N on C's site next to Si on C's site in 4H-SiC in P63mc (4H polytype, charge 0, spin 1/2, on the hexagonal site of C and the quasi-cubic site of C, about Cs symmetry, nucleus: C with 4 Si at 1.85 to 1.89 Å, 1.87 Å from the atom with the most spin, mean of 2 alike) was studied in r²SCAN on HSE06 geometries (remark: this charge is never the stable one; in a test radical the isotropic part was over 25% off the all-electron value), where its ¹³C Fermi contact term a equals 30.0 MHz and its dipolar part of the ¹³C hyperfine interaction, (A∥ − A_iso)/2 equals 2.47 MHz.
Within HISS, Hf on In's site next to interstitial O in InGaZnO4 in P2/m (with its cations ordered, on the In site with 6 O neighbours at a mean 2.19 Å, net spin 0 μB at charge +1 and 1 μB at charge 0, in a metastable form at charge +1) (remark: a lower electronic state was found; one charge is never the lowest (negative U); from an extrapolated curve; such values missed their lab check) is found to have a ΔE_rel at q = 0, initial geometry q = +1 of 3.68 eV and an electron–phonon coupling strength (Huang–Rhys factor) in charge state 0, from the geometry of charge state +1 of 100.
Within rev-vdW-DF2, SiH3N(CH3)2 on the Si-terminated IrSi(011) surface (axes b < a < c) with a precoverage of 7.6 Si per nm² (1.57 nm² surface supercell) is found to have a net atoms-in-molecules (AIM) charge of the adsorbate of -0.03 e, an adsorption-induced work function shift Δφ of -0.87 eV and a harmonic ν_max of the adsorbate of 3019 cm⁻¹.
The etch reaction CuBr(s) + CO(g) → CuBr(CO)(g) of bulk solid phase of CuBr in F-43m was studied in r²SCAN+rVV10, where its ΔE_overall per atom removed equals 0.36 eV.
Within HSE, chromium incorporated on the boron sublattice (CrB) in zincblende BN (charge -1, spin 2, about Cs symmetry, nucleus: B with 4 N at 1.50 to 1.58 Å, 2.61 Å from the atom with the most spin) is found to have an e²qQ/h for ¹¹B of -0.53 MHz, an asymmetry of the EFG tensor of 0.38, a ∫(ρ↑ − ρ↓) dV over the atom's Voronoi cell of 0.026 electrons, a net s-electron spin within the atom's projector augmented-wave sphere of 0.003 electrons and a p-orbital spin population in the atom's PAW sphere of 0.006 electrons.
A pair made of aluminum incorporated on the hafnium sublattice and niobium incorporated on the hafnium sublattice (AlHf–NbHf) in m-HfO2 (charge +1, spin 1/2, about C1 symmetry, nucleus: O with 3 Hf at 2.03 to 2.16 Å, 2.76 Å from the atom with the most spin) was studied in r²SCAN on HSE06 geometries (remark: a lower, rearranged state exists), where its ¹⁷O quadrupole coupling constant equals 1.19 MHz and its ∫(ρ↑ − ρ↓) dV over the atom's Voronoi cell equals 0.055 electrons.
Within PBEsol ΔSCF on HSE06 geometries, an Al atom (bonded to 4 O at 1.81 to 1.93 Å and 1 N at 1.84 Å; bonded to the added N; 3.4 Å into the amorphous Al2O3 from the interface) at an O vacancy with added N (charge 0; spin moment 1 μB; 5.2 Å into the amorphous Al2O3 from the interface) in a stack of amorphous Al2O3 film on amorphous InGa3Zn2O8 (remark: atoms' shifts narrowly missed their lab check; one small model of the interface; the mean of any spin-split line; includes a wider rearrangement of the stack; the frozen core made Al's shifts 12% off in test molecules) is found to have a core-level shift (CLS) of Al 2p from its mean binding energy inside the pristine (defect-free) amorphous Al2O3 of -0.62 eV.
The reaction Ge-H* + AlCl3 → Ge-AlCl2* + HCl (ligand exchange on a hydrogen-ended surface) on Ge(100)-(2×1), with one H on each dimer atom (1.28 nm² cell) was studied in HSE06-D3(BJ)//r²SCAN+rVV10 (remark: not checked against measurements), where its E_ads before reaction (negative = bound) equals -1.05 eV.